DFT results

| Formula | Space group | System | Method | Remark | Result |
|---|---|---|---|---|---|
| gas-phase addition Mo((CH3)3CN)2(N(CH3)2)2 + H2 → MoH((CH3)3CNH)((CH3)3CN)(N(CH3)2)2 | - | - | PBE0-D3(BJ)//ωB97X-D3(BJ) | not checked against measurements | ΔH of reaction at 298 K 25.8 kJ/mol |
| pristine RuAl(110) | - | Hf atom (bonded to 4 Cl, and to Al of the surface) of intact adsorbed HfCl4, surface coverage 1.00 nm⁻² | r2SCAN ΔSCF on r2SCAN+rVV10 geometries | not checked against measurements; at best metastable, as a reacted form is lower; less sure for a transition metal in a compound | ΔEB(Hf 4f7/2) relative to Hf bound to 4 Cl in HfCl4(g), with the adsorbate-free work function φ added to the Fermi-referenced EB -3.92 eV; Hf 4f7/2 binding-energy shift excluding final-state relaxation, with the pre-adsorption surface work function added (reference: Hf bonded to 4 Cl in gas-phase HfCl4) -0.74 eV; relaxation contribution to the Hf 4f7/2 chemical shift relative to Hf bonded to 4 Cl in the free HfCl4 molecule, after addition of the adsorbate-free substrate's work function -3.18 eV |
| H_i in a-In-Ga-Zn-O (In:Ga:Zn = 1:2:1) | - | N = 171 atoms, sample 7 | r2SCAN | a learned potential made the glass; the activation energy is too high, to judge by measurements | macroscopic migration barrier, highest saddle on the easiest long-range path minus deepest-site energy, q = +1 1.26 eV |
| zinc-blende aluminum arsenide | - | As-site Cl, defect charge of +2 | PBEsol | rough, as an atom is too loosely held to be harmonic | radial force constant of the shortest Cl–Al pair -0.4 eV/Å²; Cl–Al stretching force constant for the 2nd to 4th nearest Al atoms -0.7 eV/Å² |
| low-density a-InGaZnO4 (ρ = 4.75 g/cm³) | - | O atom (bonded to 1 In, 1 Ga and 1 Zn; 2.58 Å from the defect) at an O vacancy holding one H (charge -1; as H on metal; the missing O was bonded to 1 In, 1 Ga and 1 Zn; nearest metals In at 1.7 Å, Zn at 1.8 Å, Ga at 2.3 Å, In at 3.7 Å and In at 4.2 Å) | LAK on r2SCAN geometries | such values missed their lab check; a learned potential made the glass; metals trap two of the electrons, and in HSE06 such forms are almost never as stable as charge +1 | ¹⁷O QCC (C_Q) 5.39 MHz |
| tin cluster containing 3 atoms on alpha-cristobalite SiO2(101), single silanol density 4.9 per nm² | - | lowest-lying isomer found, unreacted with the support | r2SCAN+rVV10 | this method missed its lab check; the flat form isn't level | Eb = [n E_adatom/slab − E_cluster/slab − (n − 1) E_slab]/n 1.26 eV; detachment energy of one atom to an isolated adatom 2.14 eV; per-atom atomisation energy of the adsorbed cluster into gas-phase atoms, leaving the clean slab 2.03 eV |
| MgPd5P | P4/mmm, #123 | DFT-r2SCAN optimised crystal structure | PBEsol | - | G/A (ballistic) across (001) 0.451 ×10¹⁵ S/m²; G/A (ballistic) across (100) 0.339 ×10¹⁵ S/m²; G/A (ballistic) across (110) 0.365 ×10¹⁵ S/m²; G/A (ballistic) across (101) 0.409 ×10¹⁵ S/m²; G/A (ballistic) across (111) 0.406 ×10¹⁵ S/m² |
| single Ru atom on freestanding pristine monolayer GaS | - | adsorption site, 64-atom periodic sheet | r2SCAN+rVV10 | - | absolute HOMO level on the vacuum scale, atom side -4.52 eV; lowest unoccupied eigenvalue aligned to the electrostatic vacuum potential on the atom's side -3.49 eV |